DFT results

At the DFT (PBEsol) level, In substituting for Sn in Ag2CuSn in Pmn21 (1 in 8) shows a cell length a of 4.600 Å, a b-axis lattice constant of 4.989 Å, a lattice parameter c of 5.832 Å, a ⟨d_NN⟩ (dopant site, 12-fold coordination) of 2.868 Å and a ΔV_atom/V_atom of -0.289 %.